Calculated properties

Compound & Case & Functional & Remark & Third-layer segregation energy relative to the ninth atomic layer (negative if favorable) [eV] & Segregation energy from the ninth to the fifth atomic layer (negative if favourable) [eV] & Segregation energy from the ninth to the seventh atomic layer (negative if favourable) [eV] \\
\hline
c(4×4)β reconstruction of clean AlAs(001) & neutral Si atom on Al's site, surface cell area 1.28 nm² & r²SCAN+rVV10 & this method missed its lab check & -1.01 & -0.42 & -0.22 \\